Calculations on a-Ge25Sb14Ga6Se55 with r²SCAN+rVV10 (remark: a learned potential made the glass; this method failed its lab check; its conductivities tend to be low) yield a thermal conductivity at 300 K from Allen-Feldman theory of 0.177 W/m-K and a thermal diffusivity α at 300 K of 0.126 mm²/s.
Calculations on a-In16.67Ga16.67Zn8.33O58.33 with r²SCAN+rVV10 (remark: a learned potential made the glass; this method failed its lab check; its conductivities tend to be low) yield a thermal conductivity at 300 K from Allen-Feldman theory of 0.789 W/m-K and a thermal diffusivity α at 300 K of 0.308 mm²/s.
With r²SCAN+rVV10, we obtain for amorphous 65.3In2O3-18.2ZnO-16.5ZrO2 (mol%) (remark: a learned potential made the glass; this method failed its lab check; its conductivities tend to be low) a thermal conductivity at 300 K from Allen-Feldman theory of 0.818 W/m-K and a thermal diffusivity α at 300 K of 0.328 mm²/s.
With r²SCAN+rVV10, we obtain for a-Ge8Sb8Te84 (remark: a learned potential made the glass; this method failed its lab check; its conductivities tend to be low) a thermal conductivity at 300 K from Allen-Feldman theory of 0.136 W/m-K and a thermal diffusivity α at 300 K of 0.120 mm²/s.
Calculations on amorphous 83TiO2-17Bi2O3 (mol%) with r²SCAN+rVV10 (remark: a learned potential made the glass; this method failed its lab check; its conductivities tend to be low) yield a thermal conductivity at 300 K from Allen-Feldman theory of 0.897 W/m-K and a thermal diffusivity α at 300 K of 0.365 mm²/s.
Calculations on amorphous 20.1La2O3-35.1GeO2-35.1TiO2-9.7Ta2O5 (mol%) with r²SCAN+rVV10 (remark: a learned potential made the glass; this method failed its lab check; its conductivities tend to be low) yield a thermal conductivity at 300 K from Allen-Feldman theory of 0.710 W/m-K and a thermal diffusivity α at 300 K of 0.309 mm²/s.
Calculations on amorphous Ta50Ti30La20 oxide with r²SCAN+rVV10 (remark: a learned potential made the glass; this method failed its lab check; its conductivities tend to be low) yield a thermal conductivity at 300 K from Allen-Feldman theory of 0.772 W/m-K and a thermal diffusivity α at 300 K of 0.328 mm²/s.
With r²SCAN+rVV10, we obtain for amorphous 54.7ZnO-33.5SiO2-11.7In2O3 (mol%) (remark: a learned potential made the glass; this method failed its lab check; its conductivities tend to be low) a thermal conductivity at 300 K from Allen-Feldman theory of 0.649 W/m-K and a thermal diffusivity α at 300 K of 0.269 mm²/s.